First-principles data

Calculations on Sc6Ru3Zn3BC2 in No. 12 with r2SCAN yield a formation energy from the elements of -0.5 eV atom⁻¹.
Calculations on Nb3SnC in Cmcm with r2SCAN yield a formation energy from the elements of -0.4 eV atom⁻¹.